{"compound": "Cu2AgAu2Zn2", "space_group": "C2/m", "method": "r2SCAN meta-GGA", "remark": "metallic, and in good metals electrons carry most of the heat", "B/G ratio": 4.30, "longitudinal speed of sound [km s⁻¹]": 3.74, "transverse sound velocity [km s⁻¹]": 1.58, "average sound velocity [km s⁻¹]": 1.78, "Debye temperature [K]": 216, "lower limit of lattice thermal conductivity [W m-1 K-1]": 0.64}
{"compound": "LiSc3Cl8", "space_group": "R-3m", "method": "r2SCAN+rVV10", "remark": "metallic, and in good metals electrons carry most of the heat", "B/G ratio": 1.80, "longitudinal speed of sound [km s⁻¹]": 3.90, "transverse sound velocity [km s⁻¹]": 2.20, "average sound velocity [km s⁻¹]": 2.45, "Debye temperature [K]": 258, "lower limit of lattice thermal conductivity [W m-1 K-1]": 0.58}